DFT results

| formula | case | method | remark | result |
|---|---|---|---|---|
| Q³ α-cristobalite SiO₂(101) surface (4.9 SiOH nm⁻²) | band of the bend of OH bonded to Si (mixed with the Si-O stretch of O bonded to Hf and Si; the higher in wavenumber of 2 such; one mode per cell) at the reacting site before the step O-Hf(C5H5)(OH)2* + H2O → O-Hf(OH)3* + CpH (earlier: HfCp(NMe2)3 binds at O-H and loses NMe2 as HNMe2, then H2O replaces the grafted group's NMe2 with OH, releasing HNMe2 (twice)), 1.6 nm² cell | r2SCAN+rVV10 | not checked against measurements | integrated IR absorption intensity per cell, polarised along the surface normal 240 km/mol |
| HCOOH* → CHOH* + O* on Rh(111) precovered with 1.3 hfac nm⁻² | 1.57 nm² cell, hfac: hexafluoroacetylacetonate | harmonic transition-state theory on optB88-vdW//rev-vdW-DF2 | the same calculation in rev-vdW-DF2 missed its lab check on clean surfaces' barriers; the barrier may be too high, as the path starts above the reactants' lowest state; any barrier to entering the layer is left out | log10 of the reactive sticking probability at 300 °C, assuming no blocking by the layer -5.6 |
| initially bare Cu(111), then modified (added O: 9.1 per nm²) | recoil ejection of O from the surface, kick along the outward normal to the O atom, which has 4 O-Cu bonds to the surface and lies 1.45 Å below the highest atom, 0.66 nm² cell at 0 K, one trajectory after a recoil of 7.426 eV | r2SCAN molecular dynamics | - | out-of-plane kinetic energy of the oxygen atom at 5.8 fs 6.59 eV; out-of-plane kinetic energy of the oxygen atom at 12.15 fs 5.13 eV; out-of-plane kinetic energy of the oxygen atom at 18.14 fs 4.06 eV; out-of-plane kinetic energy of the oxygen atom at 26.28 fs 3.05 eV; out-of-plane kinetic energy of the oxygen atom at 35.59 fs 2.23 eV; out-of-plane kinetic energy of the oxygen atom at 46.14 fs 1.60 eV |
| reaction Ti(CH3)Cl3(g) + 2 SiH3Cl(g) → TiSi2(s) + CH4(g) + 5 HCl(g) | - | r2SCAN+rVV10//rev-vdW-DF2 | this method missed its lab check, putting depositions too far uphill | ZPE-uncorrected reaction energy (electronic energies only) 2.70 eV; Gibbs free energy change at 200 °C for gaseous reactants and products each at 1 bar 1.20 eV; Gibbs free energy change at 300 °C for gaseous reactants and products each at 1 bar 0.88 eV; Gibbs free energy change at 400 °C for gaseous reactants and products each at 1 bar 0.57 eV |
| H_i near the SiO₂/Si-strained Si₀.₇₅Ge₀.₂₅(001) interface | 0.9 Å into the amorphous SiO2 from interface 2, bonded to 1 O at charge +1, bonded to 1 Si at charge -1 | HSE | one site in one model; its rebonding leaves an atom further out short of a bond; this method missed its lab check | isotropic 29Si hyperfine parameter at the most spin-polarized atom in charge state 0 -225.2 MHz |
| orthorhombic Pmc2₁ MgZnO₂ with Sb at 2.6×10²¹ cm⁻³ on 12.5% of Mg sites | ordered alloy, periodic array of neutral dopants, at the undoped r2SCAN lattice, site symmetry m, no spin-orbit coupling | LAK on r2SCAN geometries | not checked against measurements; the host is distorted throughout the cell; another form is close in energy, and other methods may prefer it | energy shift on doping of the lowest component of the split valence band maximum in the minority-spin channel -0.219 eV; minority-spin spectral weight of the lowest level of the split valence band edge 17 %; shift due to doping of the second-lowest minority-spin level arising from the splitting of the valence band maximum (VBM) 0.035 eV; minority-spin spectral weight of the second-lowest VBM sublevel 61 % |
| Si(100)-(2×1), with one F on each dimer atom | one impact of a neutral 25 eV Ne atom, incident along the normal, on a line that passes 1.31 Å from Si 2.5 Å below the top and 0.63 Å from Si 3.9 Å below the top, slab at 0 K, depths below the host's highest atom, negative above it | r2SCAN molecular dynamics | one trajectory, not a mean | distance of the incident particle from the nearest target atom 0.8 fs into the simulation 2.84 Å; distance of the incident particle from the nearest target atom 5 fs into the simulation 2.44 Å; distance of the incident particle from the nearest target atom 9.3 fs into the simulation 2.18 Å; distance of the incident particle from the nearest target atom 13.5 fs into the simulation 2.10 Å; distance of the incident particle from the nearest target atom 17.7 fs into the simulation 2.24 Å; distance of the incident particle from the nearest target atom 22 fs into the simulation 2.56 Å |
| amorphous Ga-Zn oxide (Ga:Zn = 5:1) | Zn atom (bonded to 3 O; to 4 O without the defect; 2.64 Å from the defect) at an O vacancy holding one H (charge +1; as H on metal; the missing O was bonded to 2 Ga and 1 Zn; nearest metals Ga at 2.0 Å, Ga at 2.0 Å, Zn at 2.6 Å, Ga at 3.1 Å and Ga at 3.3 Å) | LAK on r2SCAN geometries | such values missed their lab check; a learned potential made the glass | ⁶⁷Zn quadrupole coupling C_Q (eQV_zz/h) 43.4 MHz |
| interstitial H in amorphous In-Hf-Zn oxide (In:Hf:Zn = 3:1:2) | mean over samples, Fermi level at the conduction band minimum, against ½H2 | HSE | a learned potential made the glass; not checked against measurements | ΔEf of the most stable configuration among the sites, q = +1 -0.88 eV; minimum E_form over sites (q = -1, non-hydride structures omitted at q = -1) 0.39 eV |
| germanium-I | Sb(Ge)–v(Ge) pair, at the measured lattice, charge 0, spin 1/2, about Cs symmetry | HSE | - | total spin-up minus spin-down population of the Ge atoms 0.98 electrons; total spin-up minus spin-down population of the Sb atoms 0.02 electrons |
| the reaction Ti(N(CH3)2)CpN* → Ti(N(CH3)2)(Cp)* + N* on N/Ti-terminated TiN(100) | - | harmonic transition-state theory on RPBE//rev-vdW-DF2 | - | log₁₀ of the forward rate constant kf (s⁻¹) at 200 °C -15.8; log₁₀ of the forward rate constant kf (s⁻¹) at 300 °C -10.7; log₁₀ of the forward rate constant kf (s⁻¹) at 400 °C -7.1; log10(k_rev/s⁻¹) at 300 °C, per site at unit coverages 10.9 |
| N-covered Mo(211) at a coverage of 1.0 N atoms/nm², starting from the clean surface | removal of one surface atom as Mo(g), 0.97 nm² cell | RPBE//r2SCAN+rVV10 | not checked against measurements; an upper bound; its electronic state is in doubt; r2SCAN+rVV10's magnetism here may be an artefact | ΔE_rem (minimum over sites found, any ligands supplied by the surface) 6.65 eV |